Mg2NiN2 in C2/m, #12 (+1.5% biaxial strain in the (001) plane) was studied in r2SCAN, where its lowest optical phonon at the zone centre (negative if imaginary) equals 140.9 cm⁻¹.
Within PBEsol, half-Heusler HfPtGe (+1.6% biaxial strain in the (111) plane) is found to have a calculated smallest direct gap of 0.944 eV.
Within HSE06, Ir4Bi4Se3S in R3, #146 is found to have a lattice constant a of 8.834 Å, a lattice constant c of 10.92 Å, a density of 12.65 g/cm³ and a mean distance to the nearest neighbour of 2.561 Å.
B2 PdCu in Pm-3m, #221 (at 16 GPa) was studied in PBEsol (remark: without LO-TO splitting), where its highest zone-center phonon frequency equals 259 cm-1.
Within HSE06, LuSc2InGaN5 in Imm2, #44 (remark: doubtful: the cell and its end members may not have kept one structure) is found to have an energy of mixing from Sc3InGaN5 and Lu3InGaN5 in the Imm2 structure of 19.44 meV/atom.
CuInSn in F-43m, #216 was studied in PBEsol, where its volume equals 21.0 Å³/atom.
Within r2SCAN+D3(BJ)-ATM, Rb2NbSeBr3Cl2 in Fmm2, #42 (remark: doubtful) is found to have a mean electron effective mass of 1.70 m_e.
Mg3HgZn4Se8 in P3m1, #156 was studied in r2SCAN, where its lowest optical phonon at the zone centre (negative if imaginary) equals 18.02 cm⁻¹ and its lattice thermal conductivity across the c axis at 300 K equals 4.512 W/(m K).